When a Si dangling bond (backed by two C and one N) near the interface of nitrided SiO2 on 4H-SiC(11-20) (0.6 Å into the 4H-SiC from interface 1, total charge 0, reaction: Si• + HCl → Si-Cl + H) is calculated with HSE06 + transition-state theory with a kT/h prefactor (remark: one path at one site in one model; the products have a lower arrangement; not checked against measurements), the base-10 logarithm of the reverse rate constant (s⁻¹) including zero-point energy at 125 °C is 6.3 and the base-10 logarithm of the reverse rate constant (s⁻¹) including zero-point energy at 400 °C is 9.3.